{"formula": "reduced-density amorphous InGaZnO₄ (ρ = 4.75 g cm⁻³)", "case": "O atom (neighbours Zn at 1.94 Å (which has 4 O), Zn at 2.13 Å (4 O), In at 2.17 Å (4 O), In at 2.17 Å (5 O); 5.19 Å from the defect) at an O vacancy (charge +1; the missing O was bonded to 1 In, 1 Ga and 2 Zn; nearest metals Ga at 2.0 Å, In at 2.1 Å, Zn at 2.7 Å, Zn at 2.8 Å and In at 3.3 Å)", "xc": "LAK on r2SCAN geometries", "remark": "not checked against measurements; a learned potential made the glass; this form is never the stable one in HSE06", "oxygen-17 isotropic hyperfine coupling (HFC) [MHz]": -69.4, "¹⁷O HFC tensor principal value of least magnitude [MHz]": -59.3, "principal ¹⁷O HFCC (middle in magnitude) [MHz]": -59.6, "¹⁷O HFC tensor principal value of greatest magnitude [MHz]": -89.2}
{"formula": "Ga-Zn-O in the amorphous phase (Ga:Zn at. ratio 1:1)", "case": "O atom (neighbours Ga at 1.82 Å (which has 3 O), Zn at 1.90 Å (4 O), Ga at 1.96 Å (5 O); 3.02 Å from the defect) at an O vacancy holding one H (charge 0; as H on metal; the missing O was bonded to 1 Ga and 3 Zn; nearest metals Zn at 1.8 Å, Zn at 1.9 Å, Ga at 1.9 Å, Ga at 2.9 Å and Zn at 3.0 Å)", "xc": "LAK on r2SCAN geometries", "remark": "not checked against measurements; a learned potential made the glass; it may ionize in a larger cell; this form is never the stable one in HSE06", "oxygen-17 isotropic hyperfine coupling (HFC) [MHz]": -66.7, "¹⁷O HFC tensor principal value of least magnitude [MHz]": -57.5, "principal ¹⁷O HFCC (middle in magnitude) [MHz]": -57.7, "¹⁷O HFC tensor principal value of greatest magnitude [MHz]": -84.8}